Crystal & Symmetry & Case & Theory & Remark & Result \\
\hline
trigonal W$_2$TiMoS$_8$ & P3m1 & substitutional antimony impurity at the molybdenum site, 1 in 4 & r²SCAN+D3(BJ) & - & substitution energy 5.53 eV \\
SrZn3Ga9 & P-1 & neutral Ga vacancy (next to 8 Ga, 2 Sr and 2 Zn), 26-atom cell, from the pure elements & HSE06 hybrid DFT & doubtful: it includes the strain energy of another functional's geometry & formation energy 0.01 eV \\
c-BN & - & substitutional iron impurity at the boron site, 1 in 27 & HSE06 hybrid DFT & - & calculated E$_{gap}$ (HOMO-LUMO) 2.911 eV; net spin magnetic moment per cell 5 Bohr magnetons; maximum local spin moment 3.574 Bohr magnetons \\
rhombohedral Ru$_6$Pt & R$\bar{3}$m & (11$\bar{2}$0) slab, 4.0 Å film & r²SCAN+SOC & doubtful & electronic DOS in a window of about ±0.2 eV centered on the Fermi energy 1.246 states/eV per atom \\
monoclinic Hf$_4$Nb$_2$Al$_3$C$_3$ & C2/c & - & HSE06 hybrid DFT & - & electronic DOS in a window of about ±0.4 eV centered on the Fermi energy 0.278 states/eV per atom \\
hexagonal Sc$_5$Ge$_3$ & P6$_3$/mcm & substitutional vanadium impurity at the germanium site, 1 in 12 & PET-OMat-S (machine-learned potential) & - & substitution energy 3.61 eV \\
rhombohedral Ni$_2$Cu$_2$Al$_3$ & R3m & (11$\bar{2}$0) slab, 5.4 Å film & HSE06 hybrid DFT & - & calculated E$_{gap}$ 0.00 eV \\
orthorhombic BaMgO$_2$ & Pnma & - & r2SCAN meta-GGA & - & calculated E$_{gap}$ 3.81 eV \\
monoclinic InGa$_5$Bi$_6$ & C2/m & - & DFT (PBEsol) & - & E$_f$ 0.07 eV per atom \\
monoclinic Mg$_2$Ir$_2$Si & C2/m & substitutional silver impurity at the iridium site, 1 in 12 & DFT (PBEsol) & - & substitution energy 1.63 eV \\
triclinic HgPF$_6$Br & P1 & - & HSE06+D3 & - & average volume per atom 16.2 Å^3/atom \\
triclinic MgPb$_7$Se$_8$ & P$\bar{1}$ & neutral lead on the selenium site (site 3 of 4), 32-atom cell & r2SCAN meta-GGA & - & net spin magnetic moment per cell 2 Bohr magnetons; maximum local spin moment 0.449 Bohr magnetons \\
Mg2V2O7 & C2/c & neutral O vacancy (site 1 of 4), 44-atom cell, from the pure elements & DFT (PBEsol) & - & formation energy 5.12 eV \\
Pd2TeSeO6 & Cm & - & r²SCAN+rVV10 & - & electron effective mass 1.02 m_e \\
orthorhombic La$_2$IrAu$_3$Ga$_4$ & C222 & substitutional copper impurity at the gold site (5-fold site), 1 in 9 & r2SCAN meta-GGA & - & electronic DOS in a window of about ±0.4 eV centered on the Fermi energy 0.524 states/eV per atom \\
Ca$_2$AgIn & - & (100)-oriented film, about 10 Å thick ({110} on the underlying cubic axes), with Sr for the outermost Ca & HSE06 hybrid DFT & - & calculated E$_{gap}$ 0.00 eV \\
NbMo3SSe7 & P3m1 & - & N12 & - & electronic DOS in a window of about ±0.4 eV centered on the Fermi energy 0.221 states/eV per atom \\
tetragonal TiAlN & I$\bar{4}$m2 & substitutional zirconium impurity at the titanium site, 1 in 10 & HSE06 hybrid DFT & - & electronic DOS in a window of about ±0.4 eV centered on the Fermi energy 0.300 states/eV per atom \\
TaW3Se6Te2 & P-6m2 & neutral W vacancy (next to 6 Se), 36-atom cell, from the pure elements & PET-OMAD-S (machine-learned potential) & doubtful: it includes the strain energy of another functional's geometry & formation energy 4.04 eV \\
orthorhombic W$_2$Si$_3$Ge & Amm2 & - & PET-OMAD-S (machine-learned potential) & - & average volume per atom 13.9 Å^3/atom \\
tetragonal RhGa$_4$Al & I4/mcm & substitutional iron impurity at the aluminum site, 25% Fe & HSE06 hybrid DFT & - & electronic DOS in a window of about ±0.4 eV centered on the Fermi energy 0.311 states/eV per atom; spin polarization near the Fermi level 6.76 %; net spin magnetic moment per cell 2.796 Bohr magnetons; maximum local spin moment 3.210 Bohr magnetons \\
hexagonal Ca$_3$SiO$_5$ & P6$_3$mc & substitutional germanium impurity at the silicon site, 1 in 4 & DFT-LDA & - & calculated widest DOS gap near the Fermi level E$_F$ 2.571 eV; calculated E$_{gap}$ (HOMO-LUMO) 2.571 eV \\
Na3InCl6 & R3 & Pb substituting for Na (site 3 of 3), 1 in 9 & DFT (PBEsol) & - & calculated widest DOS gap near the Fermi level E$_F$ 2.398 eV; calculated E$_{gap}$ (HOMO-LUMO) 0.272 eV \\
trigonal AuCu$_7$Sn$_8$ & P$\bar{3}$m1 & neutral copper-site vacancy (site 4 of 4), 48-atom cell, from the pure elements & PET-OMat-S (machine-learned potential) & - & formation energy 0.54 eV \\
orthorhombic Ir$_2$NiCu$_2$Al$_5$ & Amm2 & (010) slab, 8.3 Å film & r2SCAN meta-GGA & - & mean NN distance 2.499 angstrom; film thickness t from the outermost nuclear positions 6.595 angstrom; minimum distance between any two atoms 2.423 angstrom \\
LaHf2Ir2 & I4/mmm & (100) surface, 8.9 Å film & HSE06 hybrid DFT & - & electronic DOS in a window of about ±0.2 eV centered on the Fermi energy 0.971 states/eV per atom \\
HfAuIn & I4/mmm & neutral In vacancy, 30-atom cell & r2SCAN meta-GGA & - & average outward relaxation of the first-neighbor shell around the defect -0.105 angstrom; greatest distance moved by any host atom 0.522 angstrom \\
orthorhombic Nb$_3$WMo$_2$ & Cmmm & - & HSEsol & - & electronic DOS in a window of about ±0.2 eV centered on the Fermi energy 0.549 states/eV per atom \\
tetragonal Nb$_{14}$ZnSn & P4/mmm & - & r²SCAN+D3(BJ)-ATM & - & electronic DOS in a window of about ±0.4 eV centered on the Fermi energy 1.001 states/eV per atom \\
Ag2SnAsSe4 & P1 & - & DFT (PBEsol) & - & electronic DOS in a window of about ±0.4 eV centered on the Fermi energy 0.373 states/eV per atom \\
trigonal TiNiGe & P31m & - & r2SCAN meta-GGA & - & electronic DOS in a window of about ±0.4 eV centered on the Fermi energy 0.638 states/eV per atom \\
1T-PtS$_2$ & - & substitutional bismuth impurity at the platinum site, 1 in 9 & vdW-DF-cx & doubtful: it relaxed to a cell whose proportions differ from the given one's by over 8% & calculated E$_{gap}$ (HOMO-LUMO) 0.000 eV \\